Calculated properties

With GGA-PBEsol, we obtain for vanadium [P6/mmm] a calculated band gap of 0.0 eV. Experiment gives V (phase not stated) a band gap of 0 eV (metallic, no gap).
With HISS, we obtain for hexagonal Pd2Ge a calculated band gap of 0.0 eV.
With HSE06, we obtain for RhSn2 [I4/mcm] a calculated band gap of 0.0 eV. Experiment gives it a band gap of 0 eV (C16, a metal, no gap).
With B1WC, we obtain for Ca2CdSO6 [R-3] a calculated band gap of 3.8 eV.
With HSE06, we obtain for LiAgAl2S4 [I-42m] a calculated band gap of 3.5 eV.
Calculations on Sb2Se2Te [R3m] (uniaxial strain ε = +1.2% along [1-100]) with HSE06+D3(BJ) yield a calculated band gap of 0.4 eV.
With r2SCAN+SOC, we obtain for MgHgS2 [Pmn21] a calculated band gap of 1.3 eV.
With B3LYP, we obtain for Hf2TiSnC4 [P3m1] (remark: doubtful: the k-points may have missed a band edge, or a crossing of bands) a calculated band gap of 2.3 eV.
With HSE06, we obtain for LuZnGa3 [I4mm] (on the lattice of LaZnGa3) a calculated band gap of 0.0 eV.
Calculations on ZrAuAl [P6_3/mmc] (uniaxial strain ε = +1.5% along [11-20]) with HSEsol yield a calculated band gap of 0.0 eV.
Calculations on Ta5W2 [R-3m] with r2SCAN+D3(BJ)-ATM yield a calculated band gap of 0.0 eV.
Calculations on LaCoNiAs2 [I-4m2] (-3% uniaxial deformation along [001], cell otherwise fixed) with r²SCAN (remark: doubtful: it relaxed to a cell whose proportions differ from the given one's by over 8%) yield a calculated band gap of 0.0 eV.